DFT results

formula; space group; method; remark; conduction-band effective mass [m_e]
SnGe5Se2Te4; Cm; PBE; doubtful; 0.29